First-principles data

Hg7CaCs16I8Br24 [Cm] / HSEsol / volume per atom 43.2 Å³/atom
Au3PbO6 [R-3] / r²SCAN / volume per atom 14.4 Å³/atom